First-principles data

DFT (r2SCAN) run on NaCl2F8 (space group C2/c) finished: average Bader volume per Na atom = 8.8 Å^3, average Bader volume per Cl atom = 13.1 Å^3, average Bader volume per F atom = 15.8 Å^3
DFT (r2SCAN) run on Cr2S3 (space group R-3c) finished: average Bader volume per Cr atom = 9.7 Å^3, average Bader volume per S atom = 22.0 Å^3
r2SCAN+U run on monoclinic Ba1 H2 O14 Se4 V2 (space group P2₁/c) finished: average Bader volume per Ba atom = 23.9 Å^3, average Bader volume per V atom = 7.4 Å^3, average Bader volume per H atom = 1.4 Å^3, average Bader volume per Se atom = 14.9 Å^3, average Bader volume per O atom = 14.4 Å^3
DFT (r2SCAN) run on Zr3NiRh2Al3 (space group P-62m) finished: average Bader volume per Zr atom = 14.0 Å^3, average Bader volume per Ni atom = 24.6 Å^3, average Bader volume per Rh atom = 25.7 Å^3, average Bader volume per Al atom = 10.8 Å^3
r2SCAN+rVV10 run on monoclinic cesium rubidium rhenium sulfide CsRbReS₄ (space group P2₁/m) finished: average Bader volume per Cs atom = 37.0 Å^3, average Bader volume per Rb atom = 26.7 Å^3, average Bader volume per Re atom = 16.8 Å^3, average Bader volume per S atom = 33.5 Å^3
DFT (r2SCAN) run on trigonal sodium iridium copper hydride Na₂IrCuH₆ (space group P3̄m1) finished: average Bader volume per Na atom = 10.0 Å^3, average Bader volume per Ir atom = 19.4 Å^3, average Bader volume per Cu atom = 18.7 Å^3, average Bader volume per H atom = 9.2 Å^3
DFT (r2SCAN) run on Ba6In2Ga (space group P42/mnm) finished: average Bader volume per Ba atom = 38.2 Å^3, average Bader volume per In atom = 65.0 Å^3, average Bader volume per Ga atom = 40.0 Å^3
r2SCAN+rVV10 run on CsHgPaBr6 (space group P-31c) finished: average Bader volume per Cs atom = 42.5 Å^3, average Bader volume per Hg atom = 45.3 Å^3, average Bader volume per Pa atom = 18.9 Å^3, average Bader volume per Br atom = 39.1 Å^3
DFT (r2SCAN) run on Sr2MgAu3Sn4 (space group P-4m2) finished: average Bader volume per Sr atom = 20.4 Å^3, average Bader volume per Mg atom = 7.3 Å^3, average Bader volume per Au atom = 29.9 Å^3, average Bader volume per Sn atom = 28.8 Å^3
DFT (r2SCAN) run on tetragonal Sc-Zr-Pd-Zn compound ScZrPdZn (space group P4mm) finished: average Bader volume per Sc atom = 11.5 Å^3, average Bader volume per Zr atom = 15.8 Å^3, average Bader volume per Pd atom = 24.4 Å^3, average Bader volume per Zn atom = 21.4 Å^3
r2SCAN+U run on Tl2InUI6 (space group R3) finished: average Bader volume per Tl atom = 35.3 Å^3, average Bader volume per In atom = 33.2 Å^3, average Bader volume per U atom = 24.6 Å^3, average Bader volume per I atom = 54.4 Å^3
DFT (r2SCAN) run on orthorhombic Ca-Ag-Au-Zn compound CaAgAuZn₂ (space group Imm2) finished: average Bader volume per Ca atom = 14.3 Å^3, average Bader volume per Ag atom = 21.7 Å^3, average Bader volume per Au atom = 28.0 Å^3, average Bader volume per Zn atom = 17.8 Å^3
r2SCAN+U run on monoclinic Ag1 Cu4 O12 P3 (space group C2/c) finished: average Bader volume per Ag atom = 18.1 Å^3, average Bader volume per Cu atom = 10.3 Å^3, average Bader volume per P atom = 2.8 Å^3, average Bader volume per O atom = 13.2 Å^3
DFT (r2SCAN) run on hexagonal Mg-Ni-In compound Mg₂Ni₃In (space group P6₃/mmc) finished: average Bader volume per Mg atom = 6.1 Å^3, average Bader volume per Ni atom = 18.7 Å^3, average Bader volume per In atom = 21.1 Å^3
DFT (r2SCAN) run on monoclinic N1 P2 Sc6 (space group P2₁/c) finished: average Bader volume per Sc atom = 15.2 Å^3, average Bader volume per P atom = 28.7 Å^3, average Bader volume per N atom = 14.7 Å^3
DFT (r2SCAN) run on rhombohedral lithium scandium protactinium sulfide LiSc₃Pa₃S₈ (space group R3̄m) finished: average Bader volume per Li atom = 3.6 Å^3, average Bader volume per Sc atom = 10.6 Å^3, average Bader volume per Pa atom = 21.0 Å^3, average Bader volume per S atom = 26.1 Å^3
DFT (r2SCAN) run on orthorhombic Zr-Ni-Al compound Zr₂NiAl₅ (space group Pbam) finished: average Bader volume per Zr atom = 15.8 Å^3, average Bader volume per Ni atom = 18.3 Å^3, average Bader volume per Al atom = 16.2 Å^3
DFT (r2SCAN) run on orthorhombic Ga-Sn compound GaSn₃ (space group Cmcm) finished: average Bader volume per Ga atom = 20.6 Å^3, average Bader volume per Sn atom = 28.5 Å^3
DFT (r2SCAN) run on orthorhombic Al7 Mg3 O22 Si4 (space group Amm2) finished: average Bader volume per Mg atom = 4.8 Å^3, average Bader volume per Al atom = 3.3 Å^3, average Bader volume per Si atom = 2.8 Å^3, average Bader volume per O atom = 14.7 Å^3
DFT (r2SCAN) run on tetragonal Ba-Ag-Au-In compound Ba₂Ag₃Au₄In (space group P4̄m2) finished: average Bader volume per Ba atom = 27.3 Å^3, average Bader volume per Ag atom = 21.7 Å^3, average Bader volume per Au atom = 27.5 Å^3, average Bader volume per In atom = 23.1 Å^3
DFT (r2SCAN) run on Co3ZnAl2 (space group P4/mmm) finished: average Bader volume per Co atom = 15.8 Å^3, average Bader volume per Zn atom = 11.1 Å^3, average Bader volume per Al atom = 5.0 Å^3
DFT (r2SCAN) run on orthorhombic Cr-Ni-Ru compound Cr₂Ni₅Ru (space group Immm) finished: average Bader volume per Cr atom = 10.3 Å^3, average Bader volume per Ni atom = 11.5 Å^3, average Bader volume per Ru atom = 14.8 Å^3
DFT (r2SCAN) run on ZnVO(AsO4) (space group Pnma) finished: average Bader volume per Zn atom = 11.5 Å^3, average Bader volume per V atom = 8.0 Å^3, average Bader volume per As atom = 7.7 Å^3, average Bader volume per O atom = 14.9 Å^3
DFT (r2SCAN) run on orthorhombic Y-Rh-Cu compound Y₂Rh₂Cu (space group Immm) finished: average Bader volume per Y atom = 15.4 Å^3, average Bader volume per Rh atom = 24.1 Å^3, average Bader volume per Cu atom = 17.1 Å^3